Computed values

- C14 ZrMn2 (space group P63/mmc, hexagonal): DFT (PBE) density of states N(E) averaged over approximately EF ± 0.4 eV 1.252 states/eV per atom, spin polarisation near the Fermi level 14.10 %, largest local spin magnetic moment μ_spin 0.983 μB
- Ni2ZnHgSb4 (space group P-3m1, trigonal): DFT (PBEsol) density of states N(E) averaged over approximately EF ± 0.4 eV 0.398 states/eV per atom
- SnMoS4 (space group P21/m, monoclinic): RPBE density of states N(E) averaged over approximately EF ± 0.4 eV 0.254 states/eV per atom
- Ga2NAs (space group Cm), +1% biaxial strain in the (001) plane, other dimensions held: DFT (LDA) density of states N(E) averaged over approximately EF ± 0.4 eV 0.073 states/eV per atom
- Ru5Si3 (space group Pbam), -2.4% uniaxial strain along [001]: DFT (PBE) density of states N(E) averaged over approximately EF ± 0.4 eV 0.696 states/eV per atom
- Fe2PtPd (space group P4/mmm): DFT (PBE) density of states N(E) averaged over approximately EF ± 0.4 eV 0.767 states/eV per atom, spin polarisation near the Fermi level -52.09 %, largest local spin magnetic moment μ_spin 2.969 μB, total energy with respect to the Pmmm-ordered phase -1.372 meV/atom
- filled skutterudite LaOs4Sb12, at 8 GPa: r2SCAN+SOC (remark: doubtful) density of states N(E) averaged over approximately EF ± 0.4 eV 0.293 states/eV per atom
- Sn2Mo2Se3Te5 (space group P3m1): DFT (PBE) density of states N(E) averaged over approximately EF ± 0.4 eV 0.354 states/eV per atom